SCAN gives hexagonal V₆CoSe₂ (space group P-62m) (on the lattice of Ti6CoSe2) (remark: doubtful) a net spin moment of 0.14 Bohr magnetons per atom.
DD-r²SCANH gives rhombohedral Cs₂TeN₂ (space group R-3m) a calculated electronic band gap of 2.77 eV.
PBEsol gives tetragonal K₂TeBr₄I₂ (space group I4/m) a ΔEf of -1.10 eV atom⁻¹.
HSE06 gives hexagonal Hf₂Se (dihafnium selenide) (space group P6₃/mmc) a calculated electronic band gap of 0.00 eV.
r2SCAN gives rhombohedral Sn₂Si₇C (space group R3m) (+1.5% biaxial strain in the (0001) plane) a strain perpendicular to the (0001) plane of -0.586 %.
WC predicts that tetragonal Pd₂Ag₂Al (space group I4/mmm) (+1.5% shear strain between [100] and [001]) has a D(E) averaged from about 0.2 eV below to about 0.2 eV above EF of 0.292 states/eV per atom, a strain energy per atom of 0.825 meV/atom and a shear stress of 1.192 GPa.
GW (G0W0 from r²SCAN) predicts that rhombohedral CsK₂BiF₆ (space group R3) (at 1.5 GPa) has a calculated direct gap Eg,dir of 7.735 eV.
HISS predicts that tetragonal RhCu₂In (space group I-4m2) has a calculated electronic band gap of 0.00 eV.